Calculated properties

According to DFT-HSE06, SnPt3Ge2 (space group P6/mmm) has a formation enthalpy of -0.3 eV atom⁻¹.

At the RPA@r²SCAN level, TiAlC2 (space group P4/mmm) shows a formation enthalpy of -0.1 eV atom⁻¹.

According to AM05, Sc3Al4Ge2 (space group P-62m) has a formation enthalpy of -0.5 eV atom⁻¹.

At the r²SCAN+D3(BJ) level, NbBS (space group R-3m) shows a formation enthalpy of -1.1 eV atom⁻¹.

According to DFT-HSE06, fluorite-type lead dioxide has a formation enthalpy of -0.6 eV atom⁻¹. As measured, PbO2 (tetragonal, P42/mnm) has a formation enthalpy of -277 kJ/mol.

At the DFT-HSE06 level, W2GaSi3 (space group P4mm) (remark: doubtful: it includes the strain energy of another functional's geometry) shows a formation enthalpy of -0.2 eV atom⁻¹.

According to DFT-PBEsol, Al5P3NSb (space group R3m) has a formation enthalpy of -0.4 eV atom⁻¹.

At the DFT (LDA) level, Mg3HgTe4 (space group P-43m) (remark: doubtful: it includes the strain energy of another functional's geometry) shows a formation enthalpy of -0.6 eV atom⁻¹.

According to DFT-PBEsol, LaAg2Au2In (space group Imm2) has a formation enthalpy of -0.4 eV atom⁻¹.

At the DFT-PBEsol level, Ba2Sr2AsSbCl2 (space group P2/m) shows a formation enthalpy of -1.6 eV atom⁻¹.

At the DFT (LDA) level, CsLi2Cl2I (space group P2_1/m) (remark: doubtful: it includes the strain energy of another functional's geometry) shows a formation enthalpy of -1.9 eV atom⁻¹.

According to DFT-PBEsol, BSi2As (space group I-42d) has a formation enthalpy of -0.1 eV atom⁻¹.

At the BEEF-vdW level, RhPtNiAl3 (space group P3m1) shows a formation enthalpy of -0.9 eV atom⁻¹.

At the DFT-r2SCAN level, HfCoGe2Si2 (space group R3m) shows a formation enthalpy of -0.3 eV atom⁻¹.

According to DFT (LDA), CoCu7 (space group Fmmm) (remark: doubtful: it includes the strain energy of another functional's geometry) has a formation enthalpy of 0.1 eV atom⁻¹.

At the WC level, MoCdInF6 (space group P312) shows a formation enthalpy of -2.0 eV atom⁻¹.